DFT results

When a free-standing rutile (P42/mnm) TiO₂(110) slab with 6 cation layers (2×1 cell with bare faces: 1 Mg substituted for Ti, 1 V_O, 38 Å² cell, dopant layer = 2nd cation layer from the surface) is calculated with r2SCAN+rVV10 (remark: not checked against measurements), the mean effective coordination number of Mg is 6.0, the mean bond length of Mg is 2.043 Å, the mean Bader charge of Mg is 1.69 e, the shortest distance from Mg to O vacancy is 4.13 Å and the mean change in the bond vectors far from the dopants is 0.03 Å.